Ti2In2N (11-20) surface (space group R-3m), 7.8 Å thick layer / HSE06 (remark: doubtful: it includes the strain energy of another functional's geometry) / surface energy γ: 1.30 J/m²
PbSi2C3 (space group P3m1), neutral C vacancy (site 3 of 6), supercell size: 36 atoms, reference: pure elements / PBEsol (remark: doubtful) / E_f: -1.23 eV